DFT results

r²SCAN predicts that Mg2NiIn (P4/mmm) has a CIELAB lightness L* of 85, a CIE 1976 a* coordinate of 6, a CIELAB yellow-blue coordinate b* of -5 and a C* (CIELAB color) of 8.
r²SCAN gives La3IrAu2 (C2/m) a CIELAB lightness L* of 84, a CIE 1976 a* coordinate of 5, a CIELAB yellow-blue coordinate b* of 40 and a C* (CIELAB color) of 40.
r²SCAN predicts that Y4Ru3Ag (P4/mmm) has a CIELAB lightness L* of 74, a CIE 1976 a* coordinate of -3, a CIELAB yellow-blue coordinate b* of 7 and a C* (CIELAB color) of 8.
r²SCAN predicts that DyPtAl (Pnma) has a CIELAB lightness L* of 77, a CIE 1976 a* coordinate of 5, a CIELAB yellow-blue coordinate b* of 1 and a C* (CIELAB color) of 5.
r²SCAN predicts that Sc6CoP2 (P-62m) has a CIELAB lightness L* of 73, a CIE 1976 a* coordinate of -1, a CIELAB yellow-blue coordinate b* of 7 and a C* (CIELAB color) of 7.
r²SCAN predicts that Mn3FeN4 (I-42m) has a CIELAB lightness L* of 75, a CIE 1976 a* coordinate of -6, a CIELAB yellow-blue coordinate b* of -2 and a C* (CIELAB color) of 7.
r²SCAN predicts that Ho3CrB7 (Cmcm) has a CIELAB lightness L* of 71, a CIE 1976 a* coordinate of -1, a CIELAB yellow-blue coordinate b* of 3 and a C* (CIELAB color) of 3.
r²SCAN predicts that In5S8 (F-43m) has a CIELAB lightness L* of 52, a CIE 1976 a* coordinate of -1, a CIELAB yellow-blue coordinate b* of -3 and a C* (CIELAB color) of 3.
r²SCAN predicts that Y2CoGa8 (P4/mmm) has a CIELAB lightness L* of 84, a CIE 1976 a* coordinate of 0.00, a CIELAB yellow-blue coordinate b* of 2 and a C* (CIELAB color) of 2.
r²SCAN predicts that Ru2ZnSb (Fm-3m) has a CIELAB lightness L* of 76, a CIE 1976 a* coordinate of -8, a CIELAB yellow-blue coordinate b* of 2 and a C* (CIELAB color) of 8.
r²SCAN predicts that Sc2MgHfP4 (P2/m) has a CIELAB lightness L* of 72, a CIE 1976 a* coordinate of -4, a CIELAB yellow-blue coordinate b* of 4 and a C* (CIELAB color) of 6.
r²SCAN predicts that Sc4Ga2S (C2/m) has a CIELAB lightness L* of 75, a CIE 1976 a* coordinate of -2, a CIELAB yellow-blue coordinate b* of 9 and a C* (CIELAB color) of 9.
r²SCAN predicts that Ag5Zn4Ga (P4/mmm) has a CIELAB lightness L* of 87, a CIE 1976 a* coordinate of 2, a CIELAB yellow-blue coordinate b* of 3 and a C* (CIELAB color) of 4.
r²SCAN gives Mg2Pd3As2 (C2/m) a CIELAB lightness L* of 75, a CIE 1976 a* coordinate of -1, a CIELAB yellow-blue coordinate b* of 6 and a C* (CIELAB color) of 6.
r²SCAN gives Nd2Ni2In (P4/mbm) a CIELAB lightness L* of 80, a CIE 1976 a* coordinate of -2, a CIELAB yellow-blue coordinate b* of 2 and a C* (CIELAB color) of 3.
r²SCAN gives Ba2IrZn3Sn4 (P-4m2) a CIELAB lightness L* of 81, a CIE 1976 a* coordinate of -3, a CIELAB yellow-blue coordinate b* of 11 and a C* (CIELAB color) of 11.